Simulation summary

mBJ predicts that Lu2Pt2O7 in Fd-3m (-3.6% (111) biaxial strain, out-of-plane dimension fixed) has a hole effective mass m_h* harmonically averaged over directions of 1.691 m_0.

r2SCAN predicts that C14H20MnN2S10 in P-1 has a magnetization M of 0.11 μ_B/atom.

r2SCAN predicts that Co4Pt5 in I4/mmm has an electronic density of states near the Fermi level (within about 0.2 eV) of 0.670 states/eV per atom, an electron spin polarization in an energy window around E_F of -53.00 % and a highest spin magnetic moment among all atomic sites of 2.140 μ_B.

PET-OMAD-S (machine-learned potential) gives W2Ru5 in R-3m (remark: without LO-TO splitting) a highest Γ-point phonon frequency of 211 cm-1.

PET-OMat-S (machine-learned potential) gives TiCoPtAl in F-43m a Voigt–Reuss–Hill shear modulus of 67.45 GPa, an isotropic Young's modulus in the Voigt–Reuss–Hill (VRH) scheme of 179.0 GPa, a single-crystal elastic constant C11 of 224.1 GPa, a single-crystal elastic constant C12 of 146.1 GPa, a single-crystal elastic constant C44 of 97.27 GPa and a ν_H of 0.327.

HSE03 predicts that RuFeCoGa in P4/nmm (remark: doubtful: it includes the strain energy of another functional's geometry) has a relative energy vs. F-43m ordering of -8.479 meV/atom.

PET-OMAD-S (machine-learned potential) gives Ag5Cu3 in P2/m a Voigt–Reuss–Hill shear modulus of 33.83 GPa, an isotropic Young's modulus in the Voigt–Reuss–Hill (VRH) scheme of 93.15 GPa, a ν_H of 0.377, a longitudinal sound velocity v_l (polycrystalline) of 4.074 km/s, a shear sound speed (polycrystalline) of 1.810 km/s and a θ_D from the mean sound velocity of 248.4 K.

r²SCAN+rVV10 gives CsRbPdC2 in P3m1 a theoretical band gap of 1.84 eV.